{"formula": "OH-terminated α-cristobalite SiO₂(101) bearing 4.9 single Si–OH groups per square nanometer", "case": "Cl atom (in C2H6ClO3Si; bonded to Si) of the adsorbed product of the step O-SiMe2Cl* + O3 → O-SiMeCl(OOOMe)* (earlier: SiMe2Cl2 binds at O-H and loses Cl as HCl), surface coverage 0.61 nm⁻²", "xc": "HSE06 ΔSCF on r2SCAN+rVV10 geometries", "remark": "not checked against measurements; the product may have lower forms", "core-level Cl 2p3/2 binding-energy shift (relative to Cl bonded to Si in gaseous SiMe2Cl2) [eV]": -0.22}
{"formula": "ferroelectric orthorhombic hafnium dioxide", "case": "Ta_Hf-N_O associate, charge +1, spin 1/2, on the O site with 3 Hf at a mean 2.10 Å, about C1 symmetry, nucleus: Hf with 6 O at 2.03 to 2.24 Å and 1 N at 2.26 Å, 2.26 Å from the atom with the most spin", "xc": "r2SCAN on HSE06 geometries", "remark": "the electron may be partly the host's own", "net spin on the atom (in its Voronoi cell) [electrons]": -0.007}
{"formula": "the aqueous conversion of [WO(C7H4O3)(OH)2(H2O)] (distorted octahedral, singlet, ligand bound by 1 carboxyl O and 1 phenolic O) to [WO2(C7H5O3)(OH)] (square pyramidal, singlet, ligand bound by 1 carboxyl O and 1 phenolic O, protonated at carboxyl O)", "case": "balanced by liquid water; ligand, in any protonation state: salicylate", "xc": "LC-ωPBE-D3(BJ)/SMD//B3LYP-D4 with no outer waters", "remark": "not checked against measurements", "standard Gibbs energy change at 25 °C [kJ/mol]": 8.6}
{"formula": "silicon-I", "case": "Te_Si-Bi_Si associate, ground-state configuration in each charge state", "xc": "DD-r2SCAN", "lowest principal value of the elastic dipole (positive if it expands the crystal) (charge 0) [eV]": 14.3, "middle principal value of the elastic dipole (positive if it expands the crystal) (charge 0) [eV]": 14.3, "highest principal value of the elastic dipole (positive if it expands the crystal) (charge 0) [eV]": 18.5}
{"formula": "monoclinic gallia", "case": "Zr_Ga-Be_Ga associate, net charge 0, at one Ga lattice position having 4 O atoms 1.84 to 1.87 Å away and another having 6 O atoms 1.94 to 2.08 Å away", "xc": "r2SCAN", "remark": "such values missed their lab check", "initial-state O 1s binding-energy shift from the perfect crystal (one atom 1.0 Å from the defect's centre) [eV]": -0.23, "initial-state O 1s binding-energy shift from the perfect crystal (one atom 1.9 Å from the defect's centre) [eV]": -0.35, "initial-state O 1s binding-energy shift from the perfect crystal (mean over 2 atoms 2.5 Å from the defect's centre) [eV]": 0.28, "initial-state O 1s binding-energy shift from the perfect crystal (one atom 2.8 Å from the defect's centre) [eV]": -0.65, "initial-state O 1s binding-energy shift from the perfect crystal (one atom 2.9 Å from the defect's centre) [eV]": -0.64, "initial-state O 1s binding-energy shift from the perfect crystal (one atom 3.1 Å from the defect's centre) [eV]": 0.07}
{"formula": "bixbyite-phase In₂O₃(111) with a hydroxyl coverage of 3.4 bridging OH per nm²", "case": "reaction O-H* + SiCl4 → O-SiCl3* + HCl (first ligand exchange), A_cell = 1.78 nm²", "xc": "r2SCAN+rVV10", "length of the new Si-O bond in the product [Å]": 1.58}
{"formula": "indium(III) phosphide", "sg": "#216", "case": "Te_P at the P core of the 30° Shockley partial dislocation, Burgers vector 1/6⟨112⟩, line along ⟨110⟩, glide plane (111), core structure: glide set, with its core atoms paired along the line, one defect per 16.7 Å of line", "xc": "r2SCAN", "remark": "this method missed its lab check in Si; includes the potential of a charged line, which depends on the cell", "binding energy to the dislocation (positive if they attract, charge +1) [eV]": 0.10}
{"formula": "NO adspecies on the Al termination of NiAl(100)", "xc": "detailed balance with unit sticking on r2SCAN+rVV10//rev-vdW-DF2", "remark": "the same calculation in rev-vdW-DF2 missed its lab check on binding energies", "log10 of the desorption rate constant in s⁻¹ (200 °C)": -26.0, "log10 of the desorption rate constant in s⁻¹ (300 °C)": -18.5, "log10 of the desorption rate constant in s⁻¹ (400 °C)": -13.3}
{"formula": "α-aluminium oxide", "sg": "#167", "case": "V_O-Ga_Al associate, spin magnetic moments of 1 and 0 μB in charge states -1 and -2, respectively", "xc": "HSE06", "transition level above valence band (-1/-2) [eV]": 7.30, "transition level below conduction band (-1/-2) [eV]": 0.82}
{"formula": "SrZrO₃-based perovskite alloy with 1 La on the Sr sublattice and 1 N on the O sublattice per 8 formula units", "case": "configuration: lowest-energy found, stress: none, space group: Pm, axes: pseudocubic (a ≤ b ≤ c)", "xc": "PBEsol on r2SCAN+rVV10 geometries", "remark": "not checked against measurements", "mean Born effective charge of N along a [e]": -2.47, "mean Born effective charge of N along b [e]": -2.88, "mean Born effective charge of N along c [e]": -5.32}
{"formula": "NbOI₂-structured monolayer NbOF₂", "case": "after relaxation of an initially polar structure", "xc": "PBEsol with spin-orbit coupling", "remark": "not checked against measurements; another form is lower than the polar one", "valence band maximum relative to the vacuum above (at X) [eV]": -6.047, "conduction band minimum relative to the vacuum above (at Y) [eV]": -5.811}
{"formula": "clean (101̄0) surface of β-Si₃N₄", "case": "surface N atom (bonded to H and 2 Si; donating an H bond to N; level with the adsorbate-free surface's top heavy atom) beside reacted Hf(NMe2)4 (split into C6H17HfN3 (on N and Si), H (on N) and C2H6N (on Si)), surface coverage 0.76 nm⁻²", "xc": "HSE06 ΔSCF on r2SCAN+rVV10 geometries", "remark": "its lab check passed, but had no case like this; other products may be lower", "core-level N 1s binding energy (from the vacuum level of the adsorbate-free surface, calibrated to one measured line) [eV]": 403.38, "core-level N 1s binding-energy shift (relative to the substrate's own line) [eV]": -0.21}
{"formula": "hydrolysis of the Mo–O bond in the MoO₃ cluster model MoO₂(OH)-OMoO₂OH by H2O in aqueous solution", "case": "hydrolyzed in pure water, 2 more waters included explicitly", "xc": "B3LYP-D4/C-PCM", "remark": "this method missed its lab check; the metal has fewer neighbors than in many solids, so may react far more easily than its film; the metal may hold too few waters; ωB97M-V's barriers on metals are below measured ones; forms with a further bridge, which can be much lower, were left out", "Gibbs energy rise at 25 °C (between the two points that set ωB97M-V's barrier) [kJ/mol]": 39.3}
{"formula": "ionization of [Cr(C₆H₅O₂)(H₂O)₄]²⁺ in water to H⁺ and the conjugate base [Cr(C₆H₄O₂)(H₂O)₄]⁺", "case": "ligand, in any protonation state: catecholate", "xc": "ωB97M-V/SMD//B3LYP-D4 with 12 explicit outer waters", "remark": "this method missed its lab check; the method's mean absolute error on like measurements is 1.6 log units", "pKa at 25 °C": 0.5, "standard Gibbs energy of reaction at 25 °C [kJ/mol]": 2.8}
{"formula": "monolayer of GaSe atop a polar Ga₂Se₃ monolayer isostructural with α-In₂Se₃", "case": "1×1 cell on a 1×1 polar layer, mismatch taken up by the polar layer, as its dipole flips from pointing away from GaSe to pointing at it", "xc": "optB86b-vdW", "remark": "not checked against measurements; sensitive to the choice of valence shells", "change in energy [meV/Å²]": 0.95}
{"formula": "reaction Ni(tmeda)Cl2* + Si* → Ni(tmeda)Cl* + SiCl* on Ni/Si-terminated NiSi(010) (axes b < a < c)", "case": "tmeda: tetramethylethylenediamine", "xc": "harmonic transition-state theory on rev-vdW-DF2", "remark": "this method missed its lab check on barriers; a lower minimum lies just before the saddle; only an estimate, as no saddle converged; further bonds break past the saddle", "log10 of the forward rate constant in s⁻¹ (200 °C, per site at unit coverages)": 11.5, "log10 of the forward rate constant in s⁻¹ (300 °C, per site at unit coverages)": 11.8, "log10 of the forward rate constant in s⁻¹ (400 °C, per site at unit coverages)": 11.9}